Calculated properties

We ran r²SCAN with HSE06 band edges on Zr_Ga in Ga₃AlP₄ (#215) (ordered alloy, under the most favorable growth conditions for the defect, Δμ_Zr = -2.08 eV and Δμ_Ga = 0 eV relative to the elemental phases) (remark: not checked against measurements) and found that its charge-state +1 formation energy (EF at the VB maximum) is 1.48 eV, its charge-state 0 formation energy (EF at the VB maximum) is 2.90 eV, its charge-state -1 formation energy (EF at the VB maximum) is 5.05 eV and its E_form (EF at midgap) is 2.62 eV.
We ran ωB97M(2) with measured sublimation enthalpies on the reaction WBr₅(gas) + 5/2 CH₃CH(CH₃)OH(gas) ⟶ W(solid) + 5/2 CH₃C(CH₃)O(gas) + 5 HBr(gas) (remark: the same calculation in ωB97M-V missed its lab check) and found that its heat of reaction at 298 K (ΔH) is 2.19 eV.
We ran r2SCAN on Br_O in monoclinic Ga₂O₃ (defect charge +1, O site with CN = 3, host d(O–Ga) = 1.84–1.94 Å) (remark: such values missed their lab check, which had only other elements) and found that its Ga 2p binding energy shift from the defect-free crystal in the initial-state approximation, for one atom 2.4 Å from the defect centre (lower value of 2 site types at this distance) is 0.77 eV, its initial-state Ga 2p core-level binding energy shift relative to the pristine crystal for an atom 2.4 Å from the defect center (higher value of 2 inequivalent site types at that distance) is 1.17 eV, its initial-state ΔBE(Ga 2p) vs. defect-free crystal (single atom at r = 2.5 Å from defect center) is 0.77 eV and its Ga 2p binding-energy shift from the defect-free crystal in the initial-state approximation (average of 2 atoms 3.1 Å from the defect center) is 0.36 eV.
We ran r²SCAN+rVV10 on the reaction Si-O + H2S → Si-SH + H-O of one molecule with one Si-O bond in La₂Si₂O₇ (amorphous) (at the top of the reaction barrier for one typical 1.66 Å bond, first shell of attacked Si: 4 O, of departing O: 2 Si, starting angle at O 118°) (remark: a learned potential made the glass; other bonds change too; the highest of 2 saddles; a higher saddle may lie on the way) and found that its Si···O separation of the attacked centre and the leaving atom is 2.41 angstrom, its internuclear distance r between the attacked silicon and the sulfur of the attacking molecule is 2.19 angstrom, its S–H distance (S from the molecule, H the transferred atom) is 2.74 angstrom and its distance between the leaving-group oxygen and the transferring hydrogen is 0.99 angstrom.
We ran r²SCAN+rVV10 on B_S in 1T-HfS₂ (#164) and found that its no. of unpaired e⁻ (charge +5) is 0.0, its no. of unpaired e⁻ (charge +3) is 0.0, its no. of unpaired e⁻ (charge +1) is 0.0, its no. of unpaired e⁻ (charge -2) is 1, its no. of unpaired e⁻ (charge -3) is 0.0 and its local magnetic moment on the B atom in charge state -2, within its PAW sphere is 0.27 μ_B.
When the reaction Mo(PF3)6* → Mo(PF3)5* + PF3* on Si-terminated Mo5Si3(110) is calculated with r²SCAN+rVV10//rev-vdW-DF2 (remark: the same calculation in rev-vdW-DF2 missed its lab check), the forward activation barrier from the adsorbed reactant is 1.42 eV and the apparent activation barrier, referenced to the gas-phase reactant is 0.83 eV.
When a Zn atom (bonded to 4 O; 3.19 Å from the defect) at interstitial H (charge -1; as H on metal; nearest metals Zn at 1.6 Å, Zn at 1.7 Å, Zn at 2.9 Å, Zn at 3.1 Å and Zn at 3.2 Å) in In-Ga-Zn oxide (amorphous, 1:3:6 metal atomic ratio) is calculated with HSE06 on r²SCAN geometries (remark: such values missed their lab check; a learned potential made the glass; usually not the lowest form at this charge; includes a lasting rearrangement of the glass; the sign means little, as η is near 1), the nuclear quadrupole coupling constant C_Q of ⁶⁷Zn is -18.1 MHz.
We ran B3LYP-D4/C-PCM on the third intermediate in the aqueous cleavage of the Si-N bond of Si(NH2)2-NH in the ring Si(NH2)2NH(SiH2NH)3 (a cluster model of silicon nitride) by water (helped by H3PO4) (3 further explicit waters, etchant at 1 mol/L, associative path; at this point: adduct) and found that its Si(central)–N(leaving) bond length is 1.786 angstrom.